Simulation summary

A (0001)-oriented surface of Ru4Ir3 (P6_3/m, #176) was studied in r2SCAN, where its surface formation energy equals 2.75 J/m^2.